r2SCAN+rVV10 gives Sr3SnCl8 in I4/mmm an in-plane (ab) hole effective mass of 1.1 m0 and a hole effective mass along [001] of 17 m0.